Simulation summary

With r2SCAN+rVV10, we obtain for In₃SbTe₂ in I4/mmm a volume per atom of 28.8 Å³/atom.

With r2SCAN, we obtain for Sc2MgPt4Al in P4/mmm an incompressibility of 158 GPa.

With r2SCAN, we obtain for Ba₃SrSn₂O₆ in P3̄m1 an electron density-of-states effective mass of 1.1 mₑ, an effective density of states at the conduction band edge at 300 K of 2.8e+19 cm⁻³, a CB1–CB2 separation of 1.78 eV, an effective mass of holes of 1.0 mₑ, a density of states effective mass of holes of 1.0 mₑ and a VB effective density of states at 300 K of 2.7e+19 cm⁻³.

With r2SCAN + spin-orbit coupling, we obtain for K₂LiCdBr₅ in Cmc2₁ a VB spin splitting of 0.00 meV, a coefficient α of the SOC-induced valence-band spin splitting of 0.05 eV Å and a CB spin splitting of 0.00 meV.

With r2SCAN+rVV10 shifted to the HSE06 gap, we obtain for NbV₃O₁₀ in P4̄m2 an ordinary refractive index at 589 nm of 2.46 and a refractive index at 589 nm for light polarized along c of 2.23.

With r2SCAN, we obtain for SrPt₄P₆ in C2/c an elastic modulus c46 of -2.3 GPa.

With r2SCAN, we obtain for Rh₄PdPt₃ in C2/m a Rh–Pd nearest-neighbor distance of 2.73 Å and a Rh–Pt nearest-neighbor distance of 2.73 Å.

With r2SCAN shifted to the HSE06 gap + spin-orbit coupling, we obtain for Sr3Po2Se in P-3m1 a theoretical optical absorption onset relative to Eg of 0.63 eV, a direct optical absorption onset E_onset at 10 μm⁻¹ of 2.50 eV, an α_dir(589 nm) of 1.2 per μm and a theoretical maximum power conversion efficiency of a 0.5 μm thick solar cell from direct absorption of 15.6 %.